Relaxed structures from a DFT study of interstitial H near the interface of monoclinic ZrO2(001) on amorphous SiO2

They can include metastable forms and reference structures, such as a clean host or a free molecule. Learned potentials proposed many of the starting structures, and made any amorphous part.

A periodic cell (HO178Si39Zr50, net moment 1 μB), relaxed in HSE06:
268
Lattice="11.5549 0 0 0.1303 11.6515 0 0 0 26.6745" pbc="T T T"
O 10.62 1.842 0.148
O 0.557 4.122 0.092
O 2.903 8.713 0.135
O 8.029 8.901 0.122
O 3.502 11.426 0.108
O 1.192 6.813 0.243
O 6.247 4.189 0.357
O 2.815 2.304 0.544
O 0.606 9.389 0.537
O 9.742 5.355 0.556
O 7.526 0.273 0.657
Zr 5.769 11.489 0.681
O 5.469 7.089 0.827
Zr 3.548 6.828 1.027
Zr 10.095 9.081 1.008
Zr 0.819 2.253 1.276
Zr 7.847 4.517 1.286
Zr 9.206 0.795 1.441
Zr 4.793 3.22 1.434
Zr 0.146 5.638 1.621
Zr 2.444 10.19 1.587
Zr 6.874 8.053 1.694
O 1.225 0.328 1.823
O 3.682 4.926 1.808
O 8.396 2.707 1.853
O 5.922 9.815 1.911
O 10.744 7.421 2.053
O 5.513 1.473 2.4
O 10.205 10.79 2.438
O 7.803 6.22 2.493
O 0.918 3.82 2.583
O 3.314 8.452 2.613
O 8.704 8.732 2.749
O 10.93 1.758 2.787
O 1.747 6.323 2.834
O 3.904 11.051 2.823
O 6.371 4.041 2.873
O 8.204 0.566 3.321
O 3.561 2.871 3.267
O 10.418 5.166 3.262
O 1.258 9.823 3.295
O 5.942 7.653 3.529
Zr 0.226 0.007 3.705
Zr 7.212 2.313 3.74
Zr 2.656 4.653 3.746
Zr 9.584 7.035 3.752
Zr 4.89 9.433 3.787
Zr 4.006 1.067 4.06
Zr 8.744 10.394 4.127
Zr 10.949 3.389 4.195
Zr 6.375 5.745 4.203
Zr 1.793 8.012 4.161
O 1.96 0.78 4.462
O 8.937 3.063 4.549
O 4.372 5.426 4.518
O 6.724 10.113 4.498
O 11.333 7.601 4.616
O 5.897 1.335 5.07
O 1.304 3.674 5.137
O 10.623 10.653 5.084
O 8.275 5.986 5.152
O 3.665 8.327 5.194
O 11.258 1.476 5.389
O 6.673 3.801 5.432
O 2.103 6.12 5.449
O 9.053 8.444 5.414
O 4.438 10.804 5.391
O 3.618 2.073 5.941
O 1.373 9.068 5.937
O 10.575 4.43 5.997
O 8.349 11.402 5.959
O 6.006 6.652 6.087
Zr 1.608 1.743 6.34
Zr 6.343 11.05 6.34
Zr 8.546 4.083 6.397
Zr 3.966 6.405 6.42
Zr 10.951 8.682 6.395
Zr 9.979 0.413 6.753
Zr 5.354 2.771 6.751
Zr 0.772 5.106 6.82
Zr 7.769 7.397 6.821
Zr 3.132 9.734 6.78
O 6.787 9.194 7.139
O 2.185 11.545 7.11
O 9.045 2.251 7.172
O 4.406 4.57 7.185
O 11.428 6.919 7.297
O 6.234 1.063 7.692
O 1.633 3.394 7.74
O 10.954 10.361 7.692
O 8.626 5.707 7.811
O 4.025 8.031 7.799
O 0.114 1.274 8.002
O 7.081 3.647 8.033
O 4.839 10.597 7.982
O 2.474 5.957 8.077
O 9.441 8.248 8.079
O 1.992 9.357 8.517
O 8.877 0.077 8.558
O 4.301 2.447 8.589
O 11.229 4.75 8.669
O 6.707 7.089 8.717
Zr 7.959 1.882 8.937
Zr 3.341 4.249 9.016
Zr 5.735 8.88 8.967
Zr 1.11 11.196 8.95
Zr 10.313 6.574 9.138
Zr 4.707 0.608 9.334
Zr 0.12 2.913 9.402
Zr 9.458 9.91 9.397
Zr 7.141 5.252 9.479
Zr 2.487 7.615 9.471
O 2.726 0.215 9.759
O 7.462 9.612 9.773
O 9.684 2.441 9.893
O 5.124 4.926 9.909
O 0.53 7.171 9.996
O 6.614 0.847 10.296
O 2.06 3.126 10.292
O 11.337 10.201 10.265
O 9.001 5.432 10.448
O 4.435 7.803 10.421
O 0.438 0.979 10.605
O 7.388 3.312 10.567
O 5.208 10.292 10.561
O 2.829 5.596 10.706
O 9.747 7.985 10.775
O 2.17 8.943 11.089
O 4.343 1.607 11.156
O 9.042 11.036 11.195
O 11.293 3.821 11.277
Zr 2.279 1.347 11.575
Zr 9.285 3.652 11.627
O 6.723 6.177 11.561
Zr 4.711 5.943 11.691
Zr 7.127 10.546 11.66
Zr 6.176 2.217 11.82
Zr 0.1 8.368 11.77
Zr 3.933 9.436 11.863
Zr 10.824 11.645 11.913
Zr 1.601 4.401 12.093
Zr 8.438 7.09 12.435
O 7.543 8.831 12.427
O 2.933 11.152 12.427
O 5.048 3.913 12.553
O 11.098 9.953 12.789
O 7.248 0.664 12.938
O 9.679 1.641 12.896
O 1.441 7.337 12.867
O 2.677 2.853 13.038
O 4.097 7.773 13.037
O 7.655 3.077 13.087
O 9.415 4.961 13.138
O 5.441 10.635 13.143
O 10.491 7.13 13.198
H 2.428 10.856 13.206
O 0.642 0.674 13.313
O 3.229 5.519 13.309
O 0.478 4.927 13.594
O 4.937 1.66 13.701
Si 8.273 1.712 13.705
Si 4.136 3.13 13.66
Si 2.756 7.028 13.686
Si 10.655 5.65 13.939
Si 5.081 0.09 14.299
O 8.101 6.98 14.427
O 1.592 10.053 14.404
Si 0.731 11.472 14.669
O 4.06 3.658 15.135
O 3.857 11.382 15.072
O 2.5 7.61 15.193
O 10.81 11.101 15.233
O 8.186 1.687 15.329
O 6.146 0.209 15.497
O 10.535 5.412 15.545
Si 1.716 8.959 15.632
O 9.132 9.069 15.641
O 1.433 0.474 15.913
Si 8.315 7.667 15.855
O 0.182 8.768 16.084
Si 10.466 9.792 16.147
Si 6.907 1.371 16.321
Si 2.915 11.337 16.374
O 6.889 7.938 16.544
O 6.021 2.722 16.58
Si 4.673 3.642 16.614
O 2.57 9.787 16.743
O 4.847 5.203 16.968
O 9.102 6.832 17.027
Si 10.364 5.83 17.095
O 3.468 0.41 17.626
O 3.529 3.039 17.573
O 0.156 6.572 17.597
O 4.66 7.776 17.749
O 10.279 10.292 17.651
O 7.267 0.751 17.766
Si 6.172 8.375 17.905
O 6.412 9.96 18.026
Si 4.228 6.237 18.061
O 10.146 4.652 18.232
O 2.637 6.122 18.221
Si 3.108 1.762 18.449
O 1.536 1.745 18.777
Si 1.18 6.435 18.832
Si 7.103 11.186 18.821
Si 10.139 10.699 19.192
O 6.715 7.734 19.305
O 10.838 0.408 19.445
O 4.942 5.78 19.432
O 8.546 10.845 19.498
Si 10.802 4.396 19.727
O 1.227 7.801 19.677
O 4.021 1.795 19.761
O 0.632 5.241 19.779
Si 0.396 1.482 19.901
O 6.003 11.541 19.947
O 11.143 2.861 20.064
O 10.821 9.549 20.107
Si 6.173 6.492 20.184
O 7.389 5.466 20.395
O 1.845 10.182 20.523
Si 0.718 9.007 20.594
Si 4.843 0.83 20.753
O 9.823 4.863 20.933
O 1.174 0.968 21.248
O 3.686 0.009 21.579
O 5.829 1.762 21.613
Si 8.37 5.02 21.597
O 5.553 6.891 21.634
Si 2.219 11.317 21.634
O 5.286 4.263 22.114
O 0.589 8.554 22.147
O 7.794 3.603 22.203
Si 6.286 3.039 22.464
Si 5.109 5.763 22.709
O 8.36 6.197 22.737
O 1.76 10.691 23.081
O 3.614 5.882 23.247
Si 0.792 9.422 23.496
O 6.104 2.513 23.993
O 6.091 5.903 23.984
O 10.919 9.919 24.043
Si 7.502 6.655 24.054
O 7.252 8.228 24.309
O 10.247 0.704 24.439
O 11.355 3.002 24.52
O 1.749 4.694 24.457
O 8.411 10.479 24.567
O 3.576 1.461 24.682
Si 3.255 5.199 24.679
O 1.375 8.497 24.685
O 10.841 5.534 24.852
Si 9.932 10.857 24.89
Si 4.852 2.458 24.995
O 4.191 3.921 25.044
Si 0.364 4.382 25.159
Si 11.217 1.622 25.304
O 8.274 6.078 25.357
Si 7.399 9.476 25.354
O 1.165 1.079 25.749
O 3.464 6.231 25.847
O 6.068 10.275 25.776
Si 9.804 6.256 25.857
Si 2.799 1.106 26.066
O 10.246 7.768 26.1
Si 1.405 8.295 26.285
O 5.277 1.855 26.455
O 10.067 10.842 26.509

A periodic cell (HO178Si39Zr50, charge -1), relaxed in HSE06:
268
Lattice="11.5549 0 0 0.1303 11.6515 0 0 0 26.6745" pbc="T T T"
O 10.619 1.837 0.146
O 0.551 4.118 0.089
O 2.897 8.707 0.12
O 8.026 8.9 0.121
O 3.502 11.421 0.098
O 1.183 6.806 0.224
O 6.253 4.185 0.351
O 2.81 2.3 0.536
O 9.737 5.349 0.548
O 0.601 9.383 0.525
O 7.523 0.273 0.65
Zr 5.765 11.492 0.698
O 5.465 7.091 0.819
Zr 3.544 6.825 1.025
Zr 10.094 9.075 1.008
Zr 0.817 2.246 1.277
Zr 7.851 4.508 1.287
Zr 9.205 0.787 1.442
Zr 4.801 3.217 1.433
Zr 0.147 5.633 1.619
Zr 2.447 10.184 1.58
Zr 6.876 8.042 1.696
O 1.227 0.322 1.81
O 8.405 2.701 1.849
O 3.688 4.92 1.793
O 5.934 9.811 1.908
O 10.742 7.411 2.037
O 5.517 1.462 2.387
O 10.208 10.78 2.428
O 7.805 6.212 2.487
O 0.925 3.813 2.58
O 3.322 8.447 2.597
O 8.708 8.723 2.744
O 10.934 1.748 2.784
O 1.758 6.318 2.81
O 3.914 11.047 2.805
O 6.378 4.029 2.869
O 8.208 0.559 3.314
O 3.577 2.871 3.262
O 10.425 5.16 3.254
O 1.268 9.821 3.283
O 5.949 7.647 3.523
Zr 0.238 0.004 3.706
Zr 7.225 2.31 3.747
Zr 2.665 4.651 3.742
Zr 9.589 7.03 3.756
Zr 4.9 9.431 3.784
Zr 4.016 1.062 4.061
Zr 8.755 10.387 4.13
Zr 10.96 3.383 4.201
Zr 6.388 5.737 4.208
Zr 1.802 8.005 4.155
O 1.97 0.783 4.443
O 8.95 3.049 4.547
O 4.383 5.419 4.503
O 6.736 10.104 4.493
O 11.339 7.606 4.59
O 5.911 1.334 5.063
O 1.323 3.669 5.138
O 8.288 5.985 5.144
O 10.636 10.654 5.071
O 3.674 8.326 5.175
O 11.274 1.474 5.388
O 6.692 3.799 5.43
O 2.113 6.115 5.424
O 9.064 8.445 5.409
O 4.452 10.806 5.375
O 3.633 2.058 5.936
O 1.38 9.053 5.919
O 10.589 4.418 5.986
O 8.363 11.399 5.954
O 6.015 6.648 6.079
Zr 1.623 1.736 6.348
Zr 6.356 11.038 6.345
Zr 8.562 4.076 6.405
Zr 3.974 6.389 6.414
Zr 10.96 8.673 6.394
Zr 9.996 0.412 6.756
Zr 5.371 2.761 6.762
Zr 0.796 5.087 6.825
Zr 7.77 7.403 6.834
Zr 3.14 9.728 6.768
O 6.801 9.198 7.14
O 2.179 11.533 7.071
O 9.073 2.249 7.181
O 4.428 4.56 7.168
O 11.424 6.894 7.252
O 6.257 1.045 7.692
O 1.665 3.369 7.75
O 10.963 10.357 7.672
O 8.635 5.702 7.795
O 4.03 8.019 7.772
O 0.13 1.271 8.012
O 7.109 3.63 8.036
O 2.49 5.93 8.044
O 4.841 10.586 7.967
O 9.456 8.243 8.08
O 2.009 9.367 8.482
O 8.893 0.074 8.557
O 4.327 2.44 8.578
O 11.248 4.727 8.644
O 6.726 7.094 8.717
Zr 1.122 11.191 8.938
Zr 7.998 1.888 8.961
Zr 3.374 4.234 9.031
Zr 5.72 8.886 9.002
Zr 10.326 6.551 9.116
Zr 4.745 0.585 9.334
Zr 0.184 2.921 9.444
Zr 2.53 7.606 9.45
Zr 9.454 9.914 9.404
Zr 7.159 5.256 9.488
O 2.735 0.269 9.69
O 7.466 9.596 9.783
O 9.734 2.431 9.931
O 5.175 4.89 9.887
O 0.534 7.154 9.915
O 11.334 10.218 10.236
O 6.643 0.861 10.295
O 2.043 3.22 10.354
O 9.047 5.401 10.423
O 4.442 7.832 10.372
O 0.491 0.975 10.636
O 7.426 3.306 10.579
O 2.911 5.642 10.639
O 5.207 10.319 10.566
O 9.789 7.954 10.787
O 2.125 8.908 11.014
O 4.361 1.623 11.119
O 9.043 11.027 11.202
O 11.339 3.909 11.296
Zr 2.351 1.195 11.607
Zr 9.311 3.654 11.64
O 6.795 6.153 11.552
Zr 4.755 5.93 11.721
Zr 0.133 8.303 11.728
Zr 7.105 10.537 11.67
Zr 6.179 2.227 11.823
Zr 3.848 9.435 11.947
Zr 10.847 11.606 11.914
Zr 1.596 4.69 12.117
O 3.005 11.184 12.336
O 7.597 8.835 12.434
O 1.46 6.87 12.496
Zr 8.474 7.096 12.453
O 5.028 3.884 12.558
O 11.124 9.892 12.743
O 7.227 0.685 12.928
O 9.675 1.637 12.885
O 2.574 2.921 12.921
O 4.342 7.621 12.938
O 7.661 3.089 13.095
O 9.414 4.987 13.142
O 10.571 7.117 13.245
H 2.514 8.729 13.23
O 5.461 10.601 13.153
O 0.641 0.679 13.291
O 3.258 5.562 13.285
Si 2.765 7.2 13.5
Si 4.028 3.112 13.602
O 4.791 1.611 13.661
Si 8.273 1.713 13.697
O 0.447 4.811 13.691
Si 10.662 5.626 13.981
Si 5.012 0.055 14.284
O 8.155 7.009 14.448
O 1.509 10.03 14.457
Si 0.755 11.462 14.64
O 3.957 3.605 15.093
O 2.297 7.512 15.08
O 3.862 11.237 15.109
O 10.797 11.135 15.183
O 8.173 1.683 15.323
O 6.107 0.236 15.451
O 10.479 5.404 15.583
Si 1.616 8.893 15.605
O 9.056 9.163 15.677
O 1.45 0.455 15.902
Si 8.322 7.715 15.869
O 11.631 8.747 16.095
Si 10.435 9.853 16.124
Si 6.871 1.375 16.285
Si 2.873 11.225 16.37
O 5.979 2.724 16.528
O 6.873 7.908 16.541
Si 4.598 3.595 16.557
O 2.495 9.68 16.746
O 4.771 5.152 16.931
Si 10.355 5.867 17.118
O 9.133 6.917 17.056
O 3.48 2.948 17.518
O 3.412 0.298 17.644
O 0.176 6.566 17.602
O 10.293 10.406 17.622
O 7.212 0.751 17.739
O 4.643 7.738 17.73
Si 6.144 8.36 17.887
Si 4.218 6.198 18.039
O 6.37 9.949 17.999
O 10.118 4.703 18.27
O 2.637 6.092 18.266
Si 3.065 1.681 18.411
O 1.497 1.692 18.769
Si 1.181 6.442 18.847
Si 7.067 11.178 18.787
Si 10.113 10.721 19.175
O 6.691 7.741 19.298
O 4.976 5.736 19.387
O 10.779 0.428 19.524
O 8.512 10.831 19.461
O 3.986 1.761 19.722
Si 10.792 4.42 19.747
O 1.235 7.819 19.674
O 0.615 5.273 19.815
Si 0.374 1.487 19.916
O 5.983 11.524 19.934
O 11.151 2.885 20.06
O 10.8 9.543 20.059
Si 6.168 6.483 20.162
O 7.398 5.48 20.395
O 1.812 10.213 20.514
Si 0.696 9.026 20.572
Si 4.821 0.823 20.725
O 9.82 4.859 20.97
O 1.164 0.993 21.266
O 3.673 0.011 21.576
O 5.806 1.772 21.572
Si 8.36 5.024 21.607
O 5.522 6.881 21.604
Si 2.203 11.332 21.633
O 5.265 4.263 22.102
O 0.561 8.575 22.127
O 7.771 3.606 22.199
Si 6.262 3.035 22.444
Si 5.09 5.764 22.693
O 8.347 6.203 22.743
O 1.751 10.694 23.076
O 3.598 5.884 23.237
Si 0.778 9.425 23.485
O 6.082 2.495 23.967
O 6.074 5.911 23.967
O 10.907 9.921 24.036
Si 7.486 6.659 24.058
O 7.236 8.231 24.313
O 10.237 0.704 24.437
O 11.353 2.996 24.517
O 1.739 4.694 24.454
O 8.402 10.478 24.565
O 3.564 1.458 24.675
Si 3.247 5.199 24.672
O 1.364 8.496 24.67
O 10.826 5.524 24.844
Si 9.922 10.857 24.889
Si 4.841 2.453 24.985
O 4.187 3.92 25.023
Si 0.355 4.378 25.157
Si 11.213 1.617 25.303
O 8.261 6.076 25.356
Si 7.389 9.48 25.36
O 1.16 1.067 25.738
O 3.463 6.228 25.839
O 6.061 10.279 25.779
Si 9.794 6.253 25.852
Si 2.793 1.101 26.062
O 10.236 7.765 26.086
Si 1.399 8.29 26.272
O 5.272 1.858 26.444
O 10.063 10.839 26.505

A periodic cell (HO178Si39Zr50, charge -1), relaxed in HSE06:
268
Lattice="11.5549 0 0 0.1303 11.6515 0 0 0 26.6745" pbc="T T T"
O 10.611 1.859 0.145
O 0.543 4.142 0.096
O 2.892 8.732 0.133
O 8.017 8.918 0.123
O 3.496 11.442 0.11
O 1.184 6.829 0.234
O 6.235 4.21 0.352
O 2.802 2.322 0.54
O 0.595 9.404 0.536
O 9.727 5.373 0.556
O 7.519 0.292 0.65
Zr 5.761 11.513 0.695
O 5.456 7.111 0.831
Zr 3.536 6.846 1.032
Zr 10.082 9.1 1.011
Zr 0.807 2.273 1.28
Zr 7.833 4.538 1.289
Zr 9.197 0.816 1.444
Zr 4.788 3.239 1.437
Zr 0.139 5.661 1.629
Zr 2.439 10.206 1.597
Zr 6.862 8.073 1.706
O 1.22 0.346 1.818
O 8.387 2.727 1.842
O 3.67 4.942 1.798
O 5.916 9.839 1.913
O 10.731 7.439 2.042
O 5.504 1.485 2.386
O 10.197 10.807 2.427
O 7.792 6.239 2.494
O 0.915 3.838 2.585
O 3.31 8.468 2.616
O 8.696 8.752 2.748
O 10.922 1.778 2.779
O 1.743 6.345 2.832
O 3.897 11.069 2.828
O 6.361 4.058 2.868
O 8.199 0.589 3.318
O 3.567 2.896 3.275
O 10.421 5.195 3.263
O 1.262 9.848 3.305
O 5.937 7.677 3.533
Zr 0.225 0.032 3.707
Zr 7.212 2.339 3.746
Zr 2.653 4.676 3.756
Zr 9.579 7.061 3.761
Zr 4.882 9.456 3.804
Zr 4.002 1.087 4.072
Zr 8.739 10.416 4.135
Zr 10.954 3.413 4.203
Zr 6.37 5.766 4.214
Zr 1.794 8.031 4.181
O 1.956 0.806 4.458
O 8.936 3.095 4.533
O 4.367 5.454 4.512
O 6.718 10.132 4.5
O 11.328 7.642 4.6
O 5.897 1.366 5.06
O 1.311 3.703 5.143
O 10.624 10.684 5.068
O 8.274 6.016 5.151
O 3.665 8.359 5.205
O 11.258 1.506 5.373
O 6.676 3.833 5.426
O 2.103 6.152 5.447
O 9.047 8.473 5.413
O 4.437 10.832 5.401
O 3.617 2.076 5.956
O 10.577 4.453 5.989
O 1.375 9.063 5.97
O 8.35 11.414 5.957
O 6.001 6.676 6.089
Zr 1.602 1.744 6.362
Zr 8.55 4.109 6.398
Zr 3.96 6.43 6.436
Zr 10.943 8.709 6.404
Zr 6.344 11.061 6.354
Zr 9.993 0.448 6.749
Zr 5.351 2.802 6.753
Zr 0.776 5.134 6.834
Zr 7.76 7.424 6.84
Zr 3.122 9.771 6.815
O 9.029 2.274 7.144
O 2.147 11.543 7.093
O 4.4 4.595 7.171
O 6.793 9.22 7.158
O 11.419 6.944 7.274
O 6.235 1.083 7.681
O 10.94 10.389 7.665
O 1.65 3.407 7.75
O 8.626 5.726 7.809
O 4.019 8.044 7.817
O 0.104 1.305 7.978
O 7.081 3.676 8.026
O 4.841 10.609 7.989
O 2.48 5.972 8.085
O 9.433 8.26 8.086
O 8.87 0.122 8.544
O 4.353 2.503 8.594
O 11.231 4.796 8.638
O 2.048 9.417 8.604
O 6.707 7.104 8.724
Zr 7.961 1.93 8.942
Zr 3.344 4.256 9.038
Zr 5.701 8.888 9.012
Zr 1.096 11.216 9.036
Zr 10.314 6.582 9.135
Zr 4.749 0.636 9.328
Zr 0.163 2.949 9.399
Zr 9.405 9.962 9.353
Zr 7.144 5.264 9.485
Zr 2.524 7.626 9.518
O 2.729 0.413 9.608
O 9.671 2.567 9.844
O 7.441 9.594 9.794
O 5.135 4.949 9.911
O 0.546 7.178 9.954
O 11.238 10.164 10.185
O 6.655 0.858 10.281
O 2.029 3.236 10.345
O 4.467 7.794 10.441
O 8.991 5.43 10.454
O 0.31 1.206 10.562
O 7.368 3.327 10.576
O 5.183 10.31 10.583
O 2.863 5.644 10.695
O 9.788 7.894 10.826
O 4.361 1.586 11.122
H 1.448 11.054 11.115
O 2.156 8.853 11.201
O 9.058 11.026 11.188
O 11.321 3.973 11.272
Zr 2.273 1.072 11.543
Zr 9.285 3.649 11.619
O 6.743 6.168 11.596
Zr 4.744 5.951 11.696
Zr 7.152 10.515 11.681
Zr 6.171 2.192 11.83
Zr 0.116 8.261 11.782
Zr 10.917 11.569 11.838
Zr 3.892 9.535 11.983
Zr 1.572 4.575 12.081
Zr 8.492 7.057 12.445
O 7.636 8.803 12.428
O 5.017 3.832 12.539
O 3.233 11.255 12.509
O 1.465 6.887 12.645
O 11.134 9.862 12.744
O 9.719 1.624 12.838
O 7.265 0.664 12.922
O 2.548 2.844 12.89
O 7.692 3.065 13.07
O 9.425 4.954 13.149
O 4.024 7.739 13.064
O 0.71 0.597 13.221
O 5.583 10.525 13.189
O 3.307 5.414 13.328
O 10.578 7.078 13.275
Si 4.008 3.039 13.564
Si 2.735 6.903 13.636
O 4.822 1.56 13.66
Si 8.324 1.693 13.666
O 0.466 4.762 13.695
Si 10.676 5.575 13.988
Si 5.069 0.009 14.274
O 1.63 9.851 14.322
O 8.166 6.981 14.452
Si 0.854 11.312 14.521
O 3.934 3.505 15.073
O 2.323 7.429 15.12
O 10.908 11.043 15.123
O 3.987 11.091 15.147
O 8.23 1.679 15.299
O 6.165 0.237 15.435
O 10.507 5.361 15.595
Si 1.653 8.828 15.591
O 9.095 9.138 15.67
O 1.541 0.328 15.774
Si 8.35 7.694 15.864
O 0.116 8.694 16.058
Si 10.485 9.814 16.096
Si 6.92 1.381 16.258
Si 2.944 11.153 16.352
O 6.019 2.731 16.492
Si 4.612 3.56 16.517
O 6.906 7.904 16.541
O 2.514 9.621 16.726
O 4.742 5.134 16.861
Si 10.378 5.841 17.125
O 9.164 6.899 17.052
O 3.525 2.913 17.515
O 3.414 0.26 17.635
O 0.204 6.538 17.607
O 10.368 10.392 17.587
O 7.241 0.756 17.721
O 4.664 7.713 17.703
Si 6.158 8.356 17.876
Si 4.242 6.169 18.005
O 6.367 9.949 17.984
O 10.134 4.688 18.285
O 2.665 6.074 18.279
Si 3.084 1.651 18.398
O 1.512 1.681 18.741
Si 7.092 11.174 18.758
Si 1.206 6.418 18.858
Si 10.149 10.702 19.138
O 5.04 5.688 19.323
O 6.697 7.743 19.291
O 8.544 10.802 19.403
O 10.804 0.412 19.503
O 3.996 1.723 19.715
O 1.255 7.794 19.687
Si 10.809 4.402 19.76
O 0.635 5.251 19.825
Si 0.398 1.47 19.898
O 6.03 11.526 19.927
O 10.826 9.527 20.033
O 11.171 2.865 20.061
Si 6.185 6.468 20.139
O 7.428 5.489 20.397
O 1.838 10.189 20.509
Si 0.714 9.011 20.571
Si 4.848 0.804 20.72
O 9.838 4.838 20.985
O 1.199 0.976 21.241
O 5.815 1.769 21.57
Si 8.375 5.025 21.617
O 5.498 6.862 21.562
Si 2.231 11.314 21.623
O 3.835 11.634 21.57
O 5.257 4.258 22.094
O 0.562 8.578 22.13
O 7.768 3.614 22.207
Si 6.26 3.036 22.443
Si 5.084 5.763 22.675
O 8.362 6.211 22.747
O 1.767 10.692 23.068
O 3.597 5.894 23.233
Si 0.781 9.436 23.486
O 6.077 5.925 23.939
O 6.072 2.502 23.967
O 10.912 9.946 24.028
Si 7.488 6.672 24.053
O 7.234 8.243 24.312
O 10.233 0.725 24.436
O 11.355 3.017 24.521
O 1.735 4.723 24.462
O 8.403 10.488 24.561
O 3.554 1.474 24.681
Si 3.246 5.221 24.675
O 1.36 8.514 24.679
O 10.818 5.543 24.851
Si 9.922 10.874 24.886
Si 4.832 2.469 24.987
O 4.182 3.937 25.02
Si 0.351 4.401 25.164
Si 11.209 1.636 25.305
O 8.252 6.091 25.358
Si 7.386 9.495 25.358
O 1.153 1.083 25.744
O 3.466 6.251 25.841
O 6.059 10.297 25.775
Si 9.786 6.273 25.858
Si 2.785 1.119 26.07
O 10.228 7.785 26.09
Si 1.395 8.314 26.283
O 5.265 1.878 26.446
O 10.06 10.857 26.501
